- melt-quenched amorphous SnSiInOx (Sn:Si:In = 56:30:14): r²SCAN+rVV10 (remark: a learned potential made the glass; this method failed its lab check; its conductivities tend to be low) Allen–Feldman thermal conductivity κAF at T = 100 K 0.372 W/mK, Allen–Feldman thermal conductivity κAF at T = 150 K 0.485 W/mK, Allen–Feldman thermal conductivity κAF at T = 200 K 0.559 W/mK, Allen–Feldman thermal conductivity κAF at T = 250 K 0.610 W/mK, Allen–Feldman thermal conductivity κAF at T = 400 K 0.692 W/mK, Allen–Feldman thermal conductivity κAF at T = 500 K 0.718 W/mK
- a-Ni–Ti (59 at.% Ni and 41 at.% Ti): DFT-r2SCAN (remark: a learned potential made the glass) volumetric mass density 6.999 g/cm^3, CN_avg 12.28, average bond distance 2.637 angstrom, energy of formation -0.320 eV atom⁻¹